With r²SCAN+rVV10//rev-vdW-DF2, we obtain for CHCCCHCHC/Rh(211) (remark: the same calculation in rev-vdW-DF2 missed its lab check; the slab's lower magnetic state isn't used) a formation energy (against CH4(g) and H2(g)) of 6.47 eV.

Calculations on CH2CN adsorbed on Co/Si-terminated CoSi(100) with rev-vdW-DF2 (remark: this method missed its lab check) yield a formation energy (against CH4(g), NH3(g) and H2(g)) of 2.81 eV.

Calculations on one Cl atom replacing one O atom in a-InGaZnO4 (threefold O site in the pristine host with Zn at 1.96 Å and In at 2.03 and 2.08 Å, E_F = E_C, ½Cl2 and ½O2 as references) with DFT-r2SCAN (remark: a learned potential made the glass; not checked against measurements; one site in one model) yield a formation energy (charge +1) of 1.04 eV.

With DD-PBE0, we obtain for one added water molecule (whole or as two hydroxyls) in amorphous Ga-Zn oxide (Ga:Zn = 1:5) (mean over sites beside voids, Fermi level at the conduction band minimum, against water vapour) (remark: a learned potential made the glass; not checked against measurements, and a related check on crystals missed; without dispersion) a formation energy (charge 0, as two hydroxyls) of -1.34 eV and a formation energy (charge 0, as a whole molecule) of -0.59 eV.

With r²SCAN+rVV10//rev-vdW-DF2, we obtain for SiBrI2 adsorbed on Si-terminated t-MoSi2(112) (remark: the same calculation in rev-vdW-DF2 missed its lab check) a formation energy (against HBr(g), SiH4(g), HI(g) and H2(g)) of -3.72 eV.

Calculations on N on O's site in amorphous In-Ga oxide (In:Ga = 3:1) (mean over sites, Fermi level at the conduction band minimum, against ½N2 and ½O2) with DFT-HSE06 (remark: a learned potential made the glass; not checked against measurements, and a related check on crystals missed) yield a formation energy (charge +1) of 5.03 eV and a formation energy (charge -1) of 4.10 eV.

Calculations on amorphous indium gallium zinc oxide (In:Ga:Zn = 1:2:1 in atomic ratio) with interstitial fluorine (fluoride site in the -1 state, F bound to 2 Ga (1.94, 2.03 Å), E_F at the CB edge, ref. ½F2) with HSE06 (relaxed in HSE06) (remark: a learned potential made the glass; not checked against measurements; one site in one model) yield a formation energy (charge -1) of -3.71 eV.

With HISS, we obtain for N on O's site in amorphous In-Ga-Zn oxide (In:Ga:Zn = 2:2:1) (at an O site originally bonded to Ga at 1.83 Å, Ga at 1.87 Å, In at 2.19 Å, Fermi level at the conduction band minimum, against ½N2 and ½O2) (remark: a learned potential made the glass; not checked against measurements, and a related check on crystals missed; a single hole may be bound too weakly; one site in one model) a formation energy (charge 0) of 5.18 eV.

With RPBE//rev-vdW-DF2, we obtain for CH2OH(ads) on Mo(110) precovered with cyclopentadienyl (Cp) groups at 2.3 per nm² (lateral cell area: 1.75 nm²) (remark: the same calculation in rev-vdW-DF2 missed its lab check on clean surfaces) a formation energy (against CH4(g), H2O(g) and H2(g)) of 1.79 eV.

With RPBE//rev-vdW-DF2, we obtain for Sc(cyclo[C(CH2)CHCHCHCH]) adsorbed on Al/Sc-terminated Al3Sc(111) (remark: the same calculation in rev-vdW-DF2 missed its lab check) a formation energy (against Sc(s), CH4(g) and H2(g)) of 6.20 eV.

Calculations on Cp adsorbed on Si-terminated CoSi2(111) precovered with 16.1 Si per nm² (lateral cell area: 1.12 nm²) with rev-vdW-DF2 (remark: this method missed its lab check on clean surfaces) yield a formation energy (against CH4(g) and H2(g)) of 5.12 eV and a change in adsorption energy from the clean surface (positive if weaker) of -0.28 eV.

Calculations on F on O's site in amorphous Ga-Zn oxide (Ga:Zn = 1:2) (at an O site originally bonded to Ga at 1.92 Å, Zn at 1.96 Å, Zn at 1.99 Å, Zn at 2.09 Å, Fermi level at the conduction band minimum, against ½F2 and ½O2) with DFT-HSE06 (remark: a learned potential made the glass; not checked against measurements; one site in one model; the ion has left its site, so it's more like an interstitial near a neutral vacancy; includes a lasting rearrangement of the glass) yield a formation energy (charge -1) of -0.46 eV.

With r²SCAN+rVV10//rev-vdW-DF2, we obtain for adsorbed Al(CH3)Cl on Al-terminated Al3Ta(110) (remark: the same calculation in rev-vdW-DF2 missed its lab check) a formation energy (against Al(s), CH4(g), HCl(g) and H2(g)) of -1.51 eV.

With optB88-vdW//rev-vdW-DF2, we obtain for Ta(cyclo[CCHCHCHCH])(CO)4 adsorbed on Si-terminated TaSi2(10-12) (remark: the same calculation in rev-vdW-DF2 missed its lab check; the surface itself rearranges) a formation energy (against Ta(s), CH4(g), H2O(g) and H2(g)) of 11.17 eV.

Calculations on oxygen vacancy in amorphous In–Ga–Zn–O (In:Ga:Zn = 3:1:1) (site-averaged (3 sites), O site coordinated by 3 In + 1 Ga, E_F = E_CBM, reference ½O2) with DFT-HSE06 (remark: a learned potential made the glass; not checked against measurements; some of its traps are shallow in r2SCAN, and may ionise in a larger cell) yield a formation energy (charge 0) of 3.72 eV.

Calculations on one added water molecule (whole or as two hydroxyls) in amorphous In-Zn oxide (In:Zn = 1:5) (at a site beside a void where it rests at charge 0 as two hydroxyls, with O bonded to Zn at 1.94 Å, Zn at 2.08 Å, Zn at 2.12 Å, and O bonded to Zn at 1.95 Å, Zn at 1.99 Å, Zn at 2.44 Å, Fermi level at the conduction band minimum, against water vapour) with DFT-r2SCAN (remark: a learned potential made the glass; not checked against measurements, and a related check on crystals missed; without dispersion; one site in one model; includes a lasting rearrangement of the glass) yield a formation energy (charge 0) of -1.28 eV.

With rev-vdW-DF2, we obtain for C2* on the Ni-terminated δ-Ni2Si(100) surface (axes b < a < c) (remark: this method missed its lab check) a formation energy (against CH4(g) and H2(g)) of 3.85 eV.

With RPBE//rev-vdW-DF2, we obtain for CHC adsorbed on Ir(111) precovered with 4.8 CH3C per nm² (1.03 nm² cell) (remark: the same calculation in rev-vdW-DF2 missed its lab check on clean surfaces) a formation energy (against CH4(g) and H2(g)) of 3.84 eV and a change in adsorption energy from the clean surface (positive if weaker) of 0.63 eV.

With optB88-vdW//rev-vdW-DF2, we obtain for Rh(C2H5)F3 on the mixed aluminum/rhodium-terminated RhAl (110) surface (remark: the same calculation in rev-vdW-DF2 missed its lab check) a formation energy (against Rh(s), CH4(g), HF(g) and H2(g)) of -0.62 eV.

Calculations on F on O's site in amorphous In-Ga-Zn oxide (In:Ga:Zn = 2:3:1) (mean over sites, Fermi level at the conduction band minimum, against ½F2 and ½O2) with HISS (remark: a learned potential made the glass; not checked against measurements) yield a formation energy (charge +1) of -0.28 eV.

With optB88-vdW//rev-vdW-DF2, we obtain for SiH3 on the (0001) surface of ruthenium precovered with 11.8 silicon atoms per nm² (lateral cell area: 1.02 nm²) (remark: the same calculation in rev-vdW-DF2 missed its lab check on clean surfaces; the surface itself rearranges; the layer rearranges into a lower form than its reference) a formation energy (against SiH4(g) and H2(g)) of -0.97 eV and a change in adsorption energy from the clean surface (positive if weaker) of 1.40 eV.

Calculations on amorphous indium gallium zinc oxide (In:Ga:Zn = 3:2:1 in atomic ratio) with interstitial fluorine (site where it relaxes to a fluoride ion in charge state -1, d(F–Zn) = 2.00, 2.40 Å, d(F–In) = 2.26 Å, E_F = E_CBM, μ_F = ½E(F2)) with DFT-r2SCAN (remark: a learned potential made the glass; not checked against measurements; one site in one model) yield a formation energy (charge -1) of -2.90 eV.

With DFT-r2SCAN, we obtain for amorphous indium gallium zinc oxide (In:Ga:Zn = 10:1:1 in atomic ratio) with interstitial oxygen (site geometry at q = 0: peroxide, O(1)–Zn 2.10 Å, O(1)–In 2.28 Å, O(2)–In 2.18, 2.19, 2.37 Å, E_F = E_C, ½O2 reference) (remark: a learned potential made the glass; not checked against measurements, and a related check on crystals missed; one site in one model; includes a lasting rearrangement of the glass) a formation energy (charge -2) of 0.23 eV.

Calculations on an O vacancy holding one H in amorphous In-Ga oxide (In:Ga = 1:1) (averaged over sites, E_F = CBM, ½O2 and ½H2 references) with HISS (remark: a learned potential made the glass; not checked against measurements) yield a formation energy (charge +1) of 3.88 eV.